Computed values

| Crystal | Case | Method | Remark | ²H NMR quadrupolar coupling parameter C_Q [MHz] | Asymmetry parameter of the nuclear quadrupole interaction |
|---|---|---|---|---|---|
| reduced-density amorphous InGaZnO4 (ρ = 5.53 g cm⁻³) | H atom (neighbours Ga at 1.66 Å (which has 3 O), In at 1.92 Å (5 O); nearest O at 2.65 and 2.83 Å) at an O vacancy holding one H (charge +1; as H on metal; the missing O was bonded to 2 In and 1 Ga; nearest metals Ga at 2.0 Å, In at 2.1 Å, In at 2.7 Å, Ga at 3.0 Å and Zn at 3.3 Å) | HSE06 on r²SCAN geometries | such values missed their lab check, which had only other elements; a learned potential made the glass | 0.068 | 0.37 |